| Compound | System | Method | Energy relative to the unstrained cell [meV/atom] | Mean in-plane stress, positive in tension [GPa] |
|---|---|---|---|---|
| kesterite Cu₂ZnGeTe₄ | -1.5% biaxial strain in the (001) plane | optPBE-vdW | 2.417 | -0.911 |